Computed values

r²SCAN predicts that ZnGeO3 (zinc metagermanate) in R-3c, rhombohedral has a density of 5.571 g/cm^3, a mean distance to the closest neighbouring atom of 1.794 Å, a cell length a of 5.164 Å, a c-axis lattice parameter of 14.41 Å and an average of the 3 shortest interatomic distances from the Ge site of 1.718 Å.